{"formula": "amorphous TiO2 with 4.1 OH per nm²", "case": "TiCl4 adsorbed on a full inhibitor layer of bis(dimethylamino)dimethylsilane (bound by SiMe2(NMe2)2 + H* → SiC4H12N* + C2H7N; 2.0 per nm²), less one molecule per cell,, 1.46 nm² cell", "xc": "r2SCAN+rVV10", "remark": "one patch of a glass that a learned potential made", "closest Cl···H contact, Cl of the molecule to H of the surface [angstrom]": 2.34, "closest Cl···Ti contact, Cl of the molecule to Ti of the surface [angstrom]": 2.48, "closest Ti···O contact, Ti of the molecule to O of the surface [angstrom]": 1.86, "z(Ti, precursor) − z(top heavy atom, undisturbed layer) [angstrom]": -0.9, "adsorbate net charge from Bader analysis [e]": -0.12}
{"formula": "amorphous SiO2 with 4.1 OH per nm²", "case": "WCl5 adsorbed on a full inhibitor layer of (dimethylamino)trimethylsilane (bound by SiMe3(NMe2) + H* → SiC3H9* + C2H7N; 2.8 per nm²), less one molecule per cell,, 1.45 nm² cell", "xc": "r2SCAN+rVV10", "remark": "one patch of a glass that a learned potential made; the slab has a lower form", "closest Cl···H contact, Cl of the molecule to H of the surface [angstrom]": 2.59, "closest W···O contact, W of the molecule to O of the surface [angstrom]": 2.20, "z(W, precursor) − z(top heavy atom, undisturbed layer) [angstrom]": -0.5, "adsorbate net charge from Bader analysis [e]": -0.09}